Task: estimate the DFT-r2SCAN result for Ge-doped BAs (F-43m, 6.25% of As sites substituted, 2.3×10²¹ cm⁻³) (periodically doped with neutral impurities, r2SCAN cell parameters from before doping) (remark: not checked against measurements).
Answer: average relative change in lattice parameter for an unconstrained cell 0.001 %, doping-induced linear strain coefficient β (ε = βN) 0.00 Å³ and computed bandgap variation arising from impurity-induced lattice strain alone 0.000 eV

Q: What does DFT-r2SCAN give for C on O's site next to C on O's site in HfO2 (Pca21) (charge +4, at a 4-fold site of O, C1 symmetry, local vibrational mode: the 2nd highest of 4)?
A: The fraction of the mode's kinetic energy on one of the two C atoms of the defect is 0.73, the fraction of the mode's kinetic energy on an O atom 1.37 Å from the defect's C (larger fraction of 2 such atoms) is 0.12, the fraction of the mode's kinetic energy on an O atom 1.37 Å from the defect's C (smaller fraction of 2 such atoms) is 0.10 and the E$_{kin}$(atom)/E$_{kin}$(mode) for the other of the two C atoms in the defect is 0.03.

Q: What does r2SCAN+rVV10 give for an individual tungsten adatom on a two-monolayer pseudomorphic palladium film on Cu(100) (remark: not checked against measurements; a lower site may have been missed; the adatom is metastable, as it's lower once it enters or rearranges the surface; it may sink or react before it hops; the adatom is partly embedded, or the surface buckles under it; the added element's arrangement is assumed)?
A: The ΔE$_{hop}$, easy direction is 0.791 eV.

Task: estimate the HSE06 on r2SCAN geometries result for an O atom (bonded to 1 In and 3 Zn; 3.10 Å from the defect) at an O vacancy (charge +2; the missing O was bonded to 2 In and 2 Zn; nearest metals Zn at 2.3 Å, In at 2.3 Å, In at 2.4 Å, Zn at 2.9 Å and Zn at 3.2 Å) in amorphous In-Ga-Zn-O (In:Ga:Zn = 1:1:2) (remark: such values missed their lab check; a learned potential made the glass; includes a lasting rearrangement of the glass).
Answer: nuclear quadrupole coupling constant C_Q of ¹⁷O 2.89 MHz

Q: What does DFT-HSE06 give for the complex formed by the hydrogen interstitial and yttrium on the hafnium site (H$_{i}$–Y$_{Hf}$) in hafnon (hafnium orthosilicate) (charge +1, spin 1/2, about C1 symmetry, nucleus: O with 1 Si at 1.68 Å, 1 Hf at 2.18 Å and 1 Y at 2.63 Å, with the most spin)?
A: The ¹⁷O Fermi contact term is -54.4 MHz, the anisotropic ¹⁷O hyperfine coupling constant b (A∥ = a + 2b) is -92.7 MHz, the eQV_zz/h at the ¹⁷O nucleus is -9.91 MHz, the EFG asymmetry (V$_{xx}$ − V$_{yy}$)/V$_{zz}$ is 0.76, the atomic spin population (Voronoi partitioning) is 0.585 electrons and the spin-up minus spin-down s occupation in the atom's PAW sphere is 0.011 electrons.

Task: estimate the harmonic transition-state theory on RPBE//rev-vdW-DF2 result for the reaction Si2H6* → 2 SiH3* on Si-terminated CoSi2(111) precovered with 2.7 (Cp) per nm² (slab area 1.49 × 10⁻¹⁴ cm² per cell) (remark: the barrier may be far too high, as the path may not begin at the reactant's lowest pose; the layer rearranges into a higher form than its reference, and a lower one may exist; the search may have missed a lower arrangement of the layer).
Answer: log₁₀(k_−1/s⁻¹), reverse step, per site with θ = 1 for each reacting adsorbate, T = 300 °C -5.9 and log₁₀ of the reaction probability per gas-surface collision at 300 °C, without blocking by the layer -21.6

Task: estimate the r2SCAN on r2SCAN+rVV10 geometries result for the reaction Si-O + H2 → Si-H + H-O of one molecule with one Si-O bond in densified amorphous SiO2 (at one 1.65 Å bond picked for a low transition state, with the attacked Si bonded to 4 O, and the leaving O to 2 Si at an angle of 123° to the bond) (remark: the same calculation in r2SCAN+rVV10 missed its lab check on reaction energies; the glass is a bond-switching model).
Answer: reaction energy relative to the gas-phase molecule and the pristine glass (negative = exothermic) 0.38 eV

Task: estimate the HISS result for one F atom replacing one O atom in amorphous In-Ga oxide (In:Ga atomic ratio 1:1) (at an O position whose bonds measured 1.84 and 1.84 Å to Ga and 2.18 Å to In before the defect was introduced) (remark: a learned potential made the glass; not checked against measurements; one site in one model; includes a lasting rearrangement of the glass).
Answer: Fermi level, counted upwards from the conduction band minimum, at which the ion takes two electrons and parts into a neutral O vacancy and a distant ion (charge +1) 0.42 eV

Task: estimate the LAK on r2SCAN geometries result for a Ga atom (bonded to 5 O; 3.06 Å from the defect) at interstitial H (charge -1; as a hydroxyl; nearest metals Ga at 2.5 Å, Ga at 2.6 Å, Ga at 3.1 Å, Ga at 3.1 Å and Ga at 3.2 Å) in a-Ga$_{2}$O$_{3}$ (remark: such values missed their lab check; a learned potential made the glass; metals trap two of the electrons; includes a lasting rearrangement of the glass).
Answer: nuclear quadrupole coupling constant C_Q of ⁷¹Ga -20.6 MHz

Task: estimate the rev-vdW-DF2 result for N(CH$_{3}$)$_{3}$ adspecies on the Al termination of NiAl(100).
Answer: minimum bond length from adsorbed-species nitrogen to surface aluminum 2.19 Å and C–N bond length in the adsorbate 1.49 Å

Q: What does r2SCAN ΔSCF give for an In atom (with a share of the trapped electrons; neighbours O at 2.11, 2.21, 2.27 and 2.59 Å; H at 2.08 Å; nearest metal In at 2.84 Å; 1.55 Å from the defect) at an O vacancy holding one H (charge -1; as H on metal; the missing O was bonded to 2 In and 1 Zn; nearest metals In at 1.5 Å, In at 1.8 Å, Zn at 2.1 Å, Ga at 3.3 Å and Zn at 3.5 Å) in amorphous InGaZnO4 of low density (5.24 g/cm³) (remark: not checked against measurements; a learned potential made the glass; it may ionize in a larger cell; metals trap two of the electrons, and in HSE06 such forms are almost never as stable as charge +1; without the cell's charged background, about 0.2 eV higher per unit of positive charge)?
A: The In 3d chemical shift in binding energy, referenced to the average of all In sites in the defect-free film is -0.24 eV.

Task: estimate the optB86b-vdW result for a HfSSe (S-Hf-Se from the bottom) on ZrS$_{2}$ bilayer in AbC AbC stacking (site order bottom to top, uppercase = anion, coherently strained layers) (remark: not checked against measurements).
Answer: electrostatic potential of the top vacuum region relative to the bottom one 30.7 mV, interlayer shear mode (SM) frequency for rigid layers 18.3 cm^-1 and rigid-layer breathing mode frequency 36.0 cm^-1